{"compound": "Mg3S2Te", "space_group": "#156", "method": "DFT (PBE)", "density [g/cm³]": 2.763, "mean distance to the nearest neighbour [Å]": 2.518, "lattice constant a [Å]": 4.205, "lattice constant c [Å]": 10.39, "mean distance from the Mg site to its 4 nearest neighbours [Å]": 2.589}
{"compound": "ScAlN2", "space_group": "C2/m", "method": "DFT-LDA", "density [g/cm³]": 4.309, "mean distance to the nearest neighbour [Å]": 2.081, "lattice constant a [Å]": 9.961, "lattice constant b [Å]": 3.002, "lattice constant c [Å]": 5.223, "β of the conventional cell [°]": 99.46}
{"compound": "Zr2CaPbO6", "space_group": "#123", "method": "DFT (PBE)", "density [g/cm³]": 6.053, "mean distance to the nearest neighbour [Å]": 2.251, "lattice constant a [Å]": 5.887, "lattice constant c [Å]": 4.161, "mean distance from the Pb site to its 12 nearest neighbours [Å]": 2.965}
{"compound": "MnZrSr2O6", "space_group": "#123", "method": "DFT (PBE)", "remark": "not the ground state", "density [g/cm³]": 5.307, "mean distance to the nearest neighbour [Å]": 2.117, "lattice constant a [Å]": 4.058, "lattice constant c [Å]": 7.930, "mean distance from the Zr site to its 6 nearest neighbours [Å]": 2.056}
{"compound": "Al2InN3", "space_group": "#186", "method": "DFT (PBEsol)", "density [g/cm³]": 4.839, "mean distance to the nearest neighbour [Å]": 1.924, "lattice constant a [Å]": 3.240, "lattice constant c [Å]": 15.91, "mean distance from the In site to its 4 nearest neighbours [Å]": 2.102}
{"compound": "MnTe (manganese telluride)", "space_group": "#119", "lab value": "MnTe (hexagonal, P63/mmc): density 6.2 g/cm³", "method": "DFT (PBE)", "density [g/cm³]": 4.962, "mean distance to the nearest neighbour [Å]": 2.708, "lattice constant a [Å]": 4.459, "lattice constant c [Å]": 6.146, "mean distance from the Te site to its 4 nearest neighbours [Å]": 2.708}
{"compound": "Ag3Ge", "space_group": "#221", "method": "DFT (PBE)", "density [g/cm³]": 9.193, "mean distance to the nearest neighbour [Å]": 2.936, "lattice constant a [Å]": 4.152, "mean distance from the Ag site to its 12 nearest neighbours [Å]": 2.936}
{"compound": "SnSiO4", "space_group": "#187", "method": "r2SCAN meta-GGA", "density [g/cm³]": 2.626, "mean distance to the nearest neighbour [Å]": 1.681, "lattice constant a [Å]": 5.735, "lattice constant c [Å]": 9.359, "mean distance from the Sn site to its 4 nearest neighbours [Å]": 1.904}